Boltzmann equation in PET-MAD, on a structure that the potential relaxed and DFT didn't predicts that KTaB2O6 (#148) (temperature: 300) has a κC/(κP + κC) at 300 K (phonon BTE, ML potential) of 12 %, a 4ph share of the total scattering rate of heat-carrying phonons at 300 K (phonon BTE with an ML potential) of 14 % and a phonon mean-free-path at a normalised accumulated thermal conductivity of 0.5 at 300 K (Peierls–Boltzmann equation, ML interatomic potential) of 9.2 nm.